Relaxed structures from a DFT study of Cr on Si's site at the 90° Shockley partial in Si (Fd-3m)

They can include metastable forms and reference structures, such as a clean host or a free molecule. Learned potentials proposed many of the starting structures, and made any amorphous part.

The defect in the dipole's cell (CrSi575, charge -1, net moment 3 μB), relaxed in r2SCAN:
576
Lattice="18.8602 -18.9094 0.0129 21.0645 18.9094 -0.0214 0 0 15.3992" pbc="T T T"
Si 19.638 -16.151 0.011
Si 21.826 -15.348 0.015
Si 15.064 -13.008 0.008
Si 21.738 -12.99 0.012
Si 17.286 -12.208 0.013
Si 23.922 -12.159 0.013
Si 10.545 -9.878 0.012
Si 17.26 -9.842 0.011
Si 23.901 -9.817 0.011
Si 19.486 -9.055 0.012
Si 19.519 -6.694 0.015
Si 26.134 -6.693 0.008
Si 8.26 -5.886 0.006
Si 15.07 -5.9 0.006
Si 21.746 -5.903 0.014
Si 28.346 -5.922 0.03
Si 28.398 -3.576 0.041
Si 15.17 -3.533 0.006
Si 21.854 -3.545 0.018
Si 3.68 -2.758 0.013
Si 17.445 -2.759 0.009
Si 24.086 -2.755 0.013
Si 17.741 -0.409 0.017
Si 24.352 -0.401 0.013
Si 1.082 0.396 0.017
Si 19.982 0.395 0.003
Si 26.605 0.374 -0.005
Si 20.26 2.745 0.012
Si 26.985 2.711 0.008
Si 33.998 2.684 -0.004
Si 7.339 2.792 0
Si 13.743 2.894 0.018
Si 29.314 3.403 0.031
Si 22.51 3.54 0.014
Si 36.208 3.536 -0.005
Si 15.953 3.603 0.01
Si 29.352 5.806 0.016
Si 16.015 5.938 0.009
Si 22.617 5.9 0.008
Si 31.6 6.626 -0.008
Si 18.226 6.709 0.005
Si 24.862 6.675 0.011
Si 24.892 9.042 0.003
Si 11.642 9.069 -0.012
Si 18.248 9.055 0.002
Si 13.847 9.836 0.016
Si 20.456 9.848 -0.003
Si 27.129 9.823 0.009
Si 13.821 12.172 0.036
Si 20.422 12.204 -0.01
Si 27.104 12.2 -0.004
Si 22.631 12.994 -0.01
Si 22.536 15.353 -0.016
Si 30.611 -2.839 0.137
Si 3.348 -0.398 0.073
Si 7.63 0.428 0.069
Si 13.348 0.611 0.266
Si 31.141 -0.604 0.707
Si 11.134 0.616 1.256
Si 33.348 -0.608 1.668
Si 11.721 -3.427 1.805
Si 10.577 2.868 1.76
Si 16.319 -16.15 1.928
Si 18.52 -15.348 1.936
Si 18.421 -12.991 1.934
Si 25.024 -12.958 1.923
Si 13.891 -12.263 1.932
Si 20.628 -12.199 1.935
Si 13.891 -9.87 1.927
Si 20.598 -9.842 1.934
Si 27.188 -9.818 1.909
Si 16.13 -9.067 1.938
Si 29.406 -9.094 1.928
Si 9.43 -9.047 1.938
Si 22.806 -9.042 1.937
Si 29.404 -6.775 1.936
Si 16.166 -6.69 1.942
Si 22.836 -6.691 1.938
Si 9.435 -6.641 1.927
Si 18.412 -5.91 1.942
Si 25.051 -5.908 1.932
Si 11.687 -5.827 1.867
Si 25.139 -3.557 1.94
Si 4.835 -3.535 1.942
Si 18.517 -3.547 1.948
Si 33.755 -2.901 1.92
Si 20.767 -2.754 1.942
Si 14.058 -2.703 1.911
Si 21.007 -0.399 1.949
Si 27.574 -0.426 1.945
Si 23.257 0.399 1.926
Si 37.708 0.399 1.887
Si 23.603 2.745 1.941
Si 4.074 2.761 1.93
Si 16.967 2.752 1.94
Si 32.723 3.37 1.918
Si 19.193 3.543 1.94
Si 25.893 3.51 1.948
Si 6.225 3.608 1.904
Si 12.711 3.731 1.923
Si 32.715 5.788 1.914
Si 19.297 5.899 1.931
Si 25.978 5.879 1.939
Si 12.734 6.038 1.93
Si 14.95 6.739 1.932
Si 21.521 6.696 1.932
Si 8.342 6.769 1.863
Si 28.265 9.024 1.934
Si 14.953 9.067 1.935
Si 21.555 9.056 1.925
Si 17.154 9.846 1.926
Si 23.78 9.845 1.925
Si 17.118 12.188 1.918
Si 23.756 12.21 1.919
Si 19.31 12.987 1.915
Si 25.979 13.007 1.921
Si 19.213 15.338 1.901
Si 21.398 16.142 1.906
Si 21.08 18.501 1.909
Si 31.599 -6.015 2.01
Si 27.354 -2.786 1.966
Si 7.058 -2.707 1.953
Si 14.53 -0.374 2.012
Si 4.479 0.414 1.994
Si 16.749 0.398 1.966
Si 30.368 2.637 2.021
Si 28.247 6.623 1.955
Si 31.581 -3.693 2.061
Si 6.792 -0.34 2.103
Si 29.78 0.335 2.329
Si 11.235 -0.342 3.464
Si 34.295 0.337 3.65
Si 9.466 3.684 3.696
Si 26.09 -9.068 3.842
Si 12.775 -9.035 3.844
Si 12.792 -6.635 3.824
Si 10.66 -2.649 3.753
Si 36.591 -0.417 3.768
Si 1.102 0.403 3.833
Si 26.508 0.368 3.844
Si 33.99 2.699 3.813
Si 13.684 2.784 3.83
Si 36.211 3.53 3.825
Si 9.449 6.008 3.765
Si 31.606 6.629 3.847
Si 18.238 9.035 3.847
Si 20.415 12.193 3.841
Si 27.146 12.252 3.842
Si 22.621 12.984 3.841
Si 22.522 15.341 3.832
Si 18.116 16.143 3.827
Si 19.645 -16.147 3.861
Si 21.831 -15.343 3.866
Si 15.065 -13.014 3.852
Si 21.733 -12.992 3.861
Si 17.287 -12.215 3.857
Si 23.925 -12.194 3.858
Si 10.547 -9.876 3.859
Si 17.263 -9.85 3.858
Si 23.891 -9.85 3.858
Si 19.488 -9.061 3.859
Si 19.523 -6.701 3.861
Si 26.095 -6.741 3.856
Si 28.31 -6.039 3.857
Si 15.054 -5.873 3.865
Si 21.747 -5.905 3.862
Si 8.323 -5.805 3.861
Si 28.328 -3.732 3.868
Si 34.827 -3.617 3.865
Si 15.128 -3.495 3.873
Si 21.85 -3.549 3.863
Si 8.311 -3.389 3.852
Si 3.657 -2.767 3.858
Si 24.076 -2.759 3.863
Si 17.421 -2.745 3.875
Si 3.334 -0.406 3.862
Si 17.708 -0.394 3.938
Si 24.287 -0.403 3.857
Si 13.432 0.425 3.905
Si 19.971 0.398 3.903
Si 20.264 2.749 3.868
Si 26.979 2.7 3.895
Si 7.293 2.893 3.856
Si 22.514 3.545 3.865
Si 15.902 3.55 3.859
Si 29.352 5.821 3.911
Si 15.993 5.902 3.856
Si 22.624 5.908 3.857
Si 18.209 6.685 3.855
Si 24.869 6.692 3.858
Si 11.642 6.773 3.853
Si 11.64 9.092 3.859
Si 24.907 9.066 3.85
Si 13.861 9.809 3.871
Si 20.446 9.836 3.85
Si 27.149 9.861 3.85
Si 13.848 12.129 3.894
Si 16.026 12.95 3.854
Si 30.467 -2.877 3.996
Si 29.319 3.423 3.97
Si 7.702 0.602 4.122
Si 29.895 -0.631 4.515
Si 9.906 0.607 5.124
Si 27.704 -0.613 5.58
Si 10.443 2.851 5.629
Si 11.71 -3.436 5.739
Si 33.45 -0.43 5.668
Si 37.711 0.395 5.692
Si 8.356 6.749 5.716
Si 21.111 18.51 5.734
Si 16.301 -16.156 5.776
Si 18.508 -15.357 5.786
Si 18.413 -12.998 5.786
Si 25.022 -12.944 5.797
Si 13.941 -12.209 5.777
Si 20.622 -12.208 5.787
Si 20.589 -9.852 5.787
Si 13.916 -9.833 5.767
Si 27.195 -9.827 5.763
Si 22.797 -9.058 5.783
Si 29.401 -9.065 5.794
Si 9.429 -9.049 5.785
Si 16.151 -9.049 5.781
Si 16.183 -6.682 5.78
Si 22.82 -6.712 5.788
Si 29.401 -6.744 5.803
Si 9.434 -6.648 5.783
Si 31.61 -6.014 5.824
Si 18.428 -5.906 5.786
Si 25.031 -5.941 5.783
Si 11.681 -5.834 5.762
Si 4.818 -3.552 5.776
Si 25.094 -3.605 5.791
Si 18.535 -3.547 5.787
Si 27.305 -2.899 5.78
Si 20.786 -2.751 5.792
Si 33.711 -2.798 5.762
Si 7.027 -2.709 5.768
Si 14.018 -2.696 5.822
Si 21.064 -0.401 5.809
Si 4.314 0.406 5.817
Si 23.304 0.402 5.804
Si 16.951 2.749 5.792
Si 4.076 2.772 5.78
Si 23.599 2.752 5.794
Si 19.186 3.539 5.789
Si 25.874 3.526 5.8
Si 32.862 3.504 5.773
Si 6.233 3.63 5.8
Si 12.656 3.585 5.758
Si 12.701 5.931 5.766
Si 19.293 5.898 5.783
Si 25.971 5.893 5.788
Si 32.785 5.877 5.767
Si 14.918 6.687 5.782
Si 21.521 6.689 5.783
Si 28.226 6.669 5.804
Si 14.942 9.023 5.79
Si 21.554 9.05 5.776
Si 28.256 9.052 5.782
Si 17.147 9.812 5.773
Si 23.779 9.837 5.776
Si 17.126 12.152 5.764
Si 23.749 12.201 5.767
Si 19.31 12.985 5.764
Si 25.972 12.993 5.767
Si 19.224 15.343 5.753
Si 21.41 16.146 5.758
Si 31.588 -3.693 5.858
Si 6.524 -0.375 5.881
Si 16.583 0.407 5.862
Si 30.637 2.678 5.867
Si 14.262 -0.334 5.954
Si 31.27 0.37 6.084
Si 9.812 -0.373 7.31
Si 10.408 -2.682 7.596
Si 36.734 -0.411 7.645
Si 26.792 0.328 7.607
Si 34.528 0.366 7.576
Si 9.463 3.677 7.589
Si 9.44 6 7.644
Si 19.637 -16.15 7.714
Si 21.826 -15.348 7.717
Si 15.072 -12.999 7.709
Si 21.737 -12.99 7.713
Si 17.293 -12.203 7.713
Si 23.922 -12.16 7.713
Si 10.55 -9.867 7.711
Si 17.265 -9.837 7.712
Si 23.901 -9.818 7.711
Si 12.786 -9.054 7.695
Si 19.49 -9.051 7.713
Si 26.108 -9.035 7.689
Si 12.816 -6.668 7.674
Si 19.525 -6.69 7.716
Si 26.133 -6.696 7.706
Si 8.259 -5.885 7.707
Si 15.072 -5.897 7.707
Si 21.753 -5.899 7.716
Si 28.347 -5.931 7.726
Si 28.396 -3.589 7.734
Si 34.821 -3.636 7.662
Si 8.185 -3.511 7.696
Si 15.171 -3.53 7.708
Si 21.862 -3.539 7.72
Si 3.68 -2.757 7.716
Si 17.446 -2.757 7.713
Si 24.099 -2.749 7.717
Si 17.745 -0.407 7.725
Si 24.466 -0.407 7.669
Si 1.079 0.396 7.727
Si 19.988 0.395 7.719
Si 20.262 2.746 7.716
Si 27.032 2.692 7.682
Si 34.018 2.701 7.7
Si 7.338 2.791 7.701
Si 13.741 2.894 7.72
Si 29.341 3.439 7.728
Si 22.513 3.54 7.721
Si 36.225 3.545 7.694
Si 15.95 3.605 7.713
Si 29.362 5.831 7.707
Si 16.014 5.94 7.712
Si 22.618 5.899 7.711
Si 31.611 6.642 7.691
Si 11.643 6.746 7.686
Si 18.225 6.71 7.708
Si 24.863 6.676 7.716
Si 24.892 9.043 7.705
Si 11.641 9.07 7.696
Si 18.248 9.055 7.705
Si 13.855 9.811 7.712
Si 20.455 9.85 7.7
Si 27.128 9.827 7.712
Si 13.838 12.138 7.733
Si 20.422 12.205 7.693
Si 27.103 12.203 7.698
Si 16.026 12.938 7.676
Si 22.63 12.996 7.693
Si 22.537 15.355 7.688
Si 18.114 16.133 7.672
Si 30.619 -2.879 7.813
Si 3.346 -0.398 7.779
Si 7.627 0.428 7.769
Si 13.344 0.612 7.968
Si 31.178 -0.629 8.219
Si 11.131 0.617 8.957
Si 33.338 -0.62 9.318
Si 11.72 -3.426 9.506
Si 10.575 2.868 9.462
Si 16.317 -16.15 9.636
Si 18.519 -15.347 9.64
Si 18.421 -12.99 9.637
Si 25.024 -12.956 9.624
Si 13.897 -12.257 9.632
Si 20.629 -12.197 9.636
Si 13.895 -9.865 9.627
Si 20.601 -9.84 9.635
Si 27.188 -9.814 9.611
Si 16.134 -9.063 9.638
Si 29.402 -9.079 9.633
Si 9.431 -9.046 9.639
Si 22.81 -9.037 9.638
Si 29.399 -6.756 9.649
Si 16.171 -6.686 9.642
Si 22.845 -6.686 9.639
Si 9.435 -6.641 9.627
Si 18.418 -5.907 9.642
Si 25.061 -5.899 9.633
Si 11.687 -5.827 9.568
Si 4.834 -3.536 9.645
Si 18.527 -3.543 9.648
Si 25.165 -3.547 9.639
Si 33.759 -2.906 9.599
Si 20.781 -2.751 9.644
Si 14.058 -2.703 9.611
Si 21.068 -0.4 9.638
Si 27.71 -0.426 9.636
Si 23.353 0.383 9.607
Si 37.694 0.397 9.611
Si 23.629 2.736 9.633
Si 4.074 2.762 9.632
Si 16.966 2.754 9.642
Si 32.731 3.386 9.613
Si 19.193 3.545 9.641
Si 25.923 3.482 9.634
Si 6.225 3.61 9.605
Si 12.709 3.731 9.624
Si 32.723 5.798 9.611
Si 19.297 5.9 9.633
Si 25.991 5.86 9.629
Si 12.733 6.039 9.633
Si 14.948 6.741 9.637
Si 21.522 6.696 9.633
Si 8.341 6.772 9.565
Si 28.268 9.022 9.634
Si 14.952 9.068 9.644
Si 21.555 9.056 9.627
Si 17.152 9.848 9.627
Si 23.781 9.845 9.627
Si 17.116 12.191 9.621
Si 23.755 12.21 9.621
Si 19.308 12.99 9.617
Si 25.979 13.007 9.624
Si 19.209 15.34 9.606
Si 21.395 16.144 9.61
Si 21.071 18.502 9.622
Si 31.608 -6.038 9.688
Si 31.598 -3.728 9.737
Si 27.385 -2.773 9.665
Si 7.058 -2.707 9.654
Si 14.528 -0.374 9.712
Si 4.478 0.414 9.698
Si 16.746 0.4 9.668
Si 30.397 2.633 9.69
Si 28.254 6.621 9.654
Si 6.791 -0.339 9.805
Si 29.961 0.305 9.899
Si 11.233 -0.343 11.164
Si 34.199 0.312 11.369
Si 9.467 3.686 11.396
Si 12.775 -9.037 11.544
Si 26.1 -9.045 11.543
Si 12.793 -6.636 11.523
Si 10.659 -2.65 11.454
Si 36.531 -0.42 11.476
Si 1.098 0.404 11.54
Si 33.965 2.685 11.517
Si 13.684 2.783 11.53
Si 36.192 3.519 11.529
Si 9.449 6.011 11.466
Si 31.606 6.624 11.547
Si 24.877 6.68 11.548
Si 18.236 9.038 11.549
Si 24.91 9.057 11.546
Si 20.412 12.194 11.543
Si 27.147 12.248 11.543
Si 22.619 12.985 11.542
Si 22.518 15.342 11.535
Si 18.102 16.146 11.527
Si 19.645 -16.145 11.564
Si 21.831 -15.339 11.568
Si 15.057 -13.021 11.554
Si 21.737 -12.987 11.561
Si 17.281 -12.219 11.559
Si 23.929 -12.184 11.558
Si 10.547 -9.88 11.559
Si 17.262 -9.853 11.558
Si 23.901 -9.838 11.559
Si 19.488 -9.061 11.559
Si 19.528 -6.7 11.56
Si 26.117 -6.711 11.558
Si 28.325 -5.964 11.569
Si 15.055 -5.873 11.565
Si 21.754 -5.901 11.562
Si 8.323 -5.807 11.561
Si 28.412 -3.635 11.579
Si 34.812 -3.611 11.566
Si 15.129 -3.495 11.572
Si 21.868 -3.545 11.563
Si 8.311 -3.391 11.552
Si 3.654 -2.767 11.56
Si 24.101 -2.757 11.566
Si 30.566 -2.754 11.598
Si 17.424 -2.745 11.572
Si 3.331 -0.406 11.566
Si 17.723 -0.395 11.628
Si 24.377 -0.408 11.557
Si 26.637 0.339 11.586
Si 13.429 0.425 11.604
Si 19.994 0.394 11.583
Si 20.273 2.746 11.562
Si 27.003 2.686 11.59
Si 7.294 2.894 11.556
Si 22.525 3.538 11.554
Si 15.901 3.553 11.561
Si 29.36 5.798 11.604
Si 15.992 5.905 11.56
Si 22.629 5.902 11.552
Si 18.208 6.688 11.555
Si 11.641 6.778 11.554
Si 11.637 9.098 11.56
Si 13.855 9.824 11.576
Si 20.445 9.838 11.55
Si 27.151 9.854 11.551
Si 13.836 12.147 11.603
Si 16.017 12.957 11.553
Si 29.335 3.394 11.656
Si 7.704 0.604 11.821
Cr 29.646 -0.553 12.146
Si 9.907 0.608 12.824
Si 10.445 2.852 13.328
Si 11.711 -3.438 13.438
Si 33.309 -0.453 13.395
Si 37.68 0.388 13.39
Si 8.356 6.755 13.415
Si 21.092 18.509 13.433
Si 16.29 -16.161 13.477
Si 18.499 -15.361 13.486
Si 18.41 -13.001 13.486
Si 25.024 -12.941 13.496
Si 13.925 -12.225 13.478
Si 20.619 -12.208 13.487
Si 20.59 -9.851 13.487
Si 13.909 -9.845 13.467
Si 27.197 -9.821 13.461
Si 9.429 -9.055 13.485
Si 16.145 -9.056 13.48
Si 22.798 -9.054 13.483
Si 29.399 -9.051 13.493
Si 9.434 -6.652 13.482
Si 16.18 -6.687 13.478
Si 22.826 -6.707 13.489
Si 29.398 -6.726 13.502
Si 31.593 -5.962 13.526
Si 18.426 -5.909 13.483
Si 25.037 -5.929 13.485
Si 11.681 -5.836 13.462
Si 4.819 -3.553 13.475
Si 25.128 -3.593 13.494
Si 31.554 -3.629 13.531
Si 18.537 -3.55 13.483
Si 20.788 -2.753 13.486
Si 27.331 -2.825 13.497
Si 33.7 -2.796 13.471
Si 7.028 -2.71 13.467
Si 14.018 -2.698 13.52
Si 27.665 -0.521 13.542
Si 21.071 -0.403 13.493
Si 4.319 0.408 13.515
Si 23.312 0.398 13.478
Si 16.954 2.747 13.488
Si 23.602 2.749 13.488
Si 4.079 2.773 13.479
Si 19.189 3.537 13.482
Si 25.876 3.521 13.487
Si 32.819 3.466 13.474
Si 6.235 3.633 13.499
Si 12.657 3.585 13.456
Si 32.767 5.849 13.467
Si 12.702 5.931 13.463
Si 19.295 5.896 13.479
Si 25.972 5.887 13.483
Si 28.231 6.65 13.5
Si 14.915 6.696 13.484
Si 21.524 6.686 13.477
Si 14.935 9.036 13.495
Si 21.555 9.047 13.472
Si 28.259 9.038 13.482
Si 17.144 9.817 13.473
Si 23.781 9.832 13.471
Si 17.118 12.158 13.464
Si 23.75 12.197 13.464
Si 19.303 12.988 13.464
Si 25.972 12.991 13.465
Si 19.212 15.345 13.454
Si 21.4 16.146 13.459
Si 6.527 -0.375 13.579
Si 14.265 -0.336 13.649
Si 16.588 0.405 13.551
Si 30.598 2.597 13.572
Si 31.076 0.254 13.905
Si 9.814 -0.374 15.009
Si 10.409 -2.683 15.295
Si 36.697 -0.414 15.343
Si 34.473 0.347 15.261
Si 9.464 3.678 15.287
Si 9.441 6.002 15.341
Si 12.781 -9.061 15.394
Si 26.109 -9.032 15.388
Si 12.813 -6.674 15.373
Si 34.806 -3.634 15.37
Si 8.186 -3.512 15.395
Si 11.645 6.746 15.382
Si 16.02 12.942 15.38
Si 18.101 16.134 15.377
